Calculations on KU(PO₄)₂ (R3̄, No. 148) with r2SCAN+U yield a net magnetic moment μ of 0.08 μB per atom.
Calculations on FeNi₆Pt (P6̄m2, No. 187) with r2SCAN meta-GGA yield a net magnetic moment μ of 1.00 μB per atom.
Calculations on VRh₄Zn₂Ga (P4/mmm, No. 123) with r2SCAN meta-GGA yield a net magnetic moment μ of 0.00 μB per atom.
Calculations on Cs₂CeCu₃F₁₂ (R3̄m, No. 166) with r2SCAN meta-GGA yield a net magnetic moment μ of 0.06 μB per atom.
Calculations on Pb₂GdAl₃O₈ (Pn3̄m, No. 224) with r2SCAN meta-GGA yield a net magnetic moment μ of 0.50 μB per atom.
With r2SCAN+rVV10, we obtain for Rb3Y3NpS8 (R-3m) a net magnetic moment μ of 0.00 μB per atom.
Calculations on Rb₄IrO₄ (C2/m, No. 12) with r2SCAN meta-GGA yield a net magnetic moment μ of 0.00 μB per atom.
Calculations on Cs₂LiRuCl₆ (P3̄m1, No. 164) with r2SCAN+rVV10 yield a net magnetic moment μ of 0.00 μB per atom.